Calculated properties

SiGeSb2Se6 (space group R-3), R-3 order with 0% unlike pairs by PBEsol+D3(BJ) (remark: doubtful: it includes the strain energy of another functional's geometry) → relative energy E_rel (reference: R3 ordering) 2.568 meV per atom
Ca2NiPdO6 (space group R-3), R-3 order with 0% unlike pairs by r2SCAN-L (remark: doubtful: it includes the strain energy of another functional's geometry) → relative energy E_rel (reference: R3 ordering) 7.253 meV per atom